Simulation summary

We ran r2SCAN on an yttrium-on-hafnium substitution in HfO₂ (hafnium oxide) in Pca2₁ (M_tot = 1 μ_B at q = 0, M_tot = 0 μ_B at q = -1) (remark: the same atoms are lower as another defect; the host itself traps this carrier about as well; this method missed its lab check) and found that its (0/−) level relative to the valence band maximum is 0.02 eV and its (0/−) level's depth below the conduction band minimum is 4.92 eV. We ran HSE06 on an yttrium-on-silicon substitution in 3C-silicon carbide (remark: not checked against measurements) and found that its (+/0) level relative to the valence band maximum is 0.38 eV, its (+/0) level's depth below the conduction band minimum is 1.85 eV, its (0/−) level relative to the valence band maximum is 0.93 eV and its (0/−) level's depth below the conduction band minimum is 1.30 eV. We ran DD-r2SCAN on a platinum-on-gallium substitution in GaN (gallium nitride) (M_tot = 3 μ_B at q = 0, M_tot = 2 μ_B at q = -1) and found that its (0/−) level relative to the valence band maximum is 2.63 eV and its (0/−) level's depth below the conduction band minimum is 1.06 eV. We ran r2SCAN+rVV10 with HSE06 band edges on an arsenic interstitial defect in molybdenite (molybdenum disulfide) in P6₃/mmc (remark: a lower state may be missing; a charge may not be stable) and found that its (3+/2+) level relative to the valence band maximum is 0.09 eV and its (3+/2+) level's depth below the conduction band minimum is 1.39 eV.